Computed values

formula; space group; theory; result
SrWON₂; Pmc2₁; r2SCAN; "electron mass (along a) 0.23 m_e; electron mass (along c) 0.88 m_e; electron mass (along b) 2.2 m_e"
ordered AlSb₀.₇₅As₀.₂₅; P-43m; r2SCAN+rVV10; volume 27.5 Å³/atom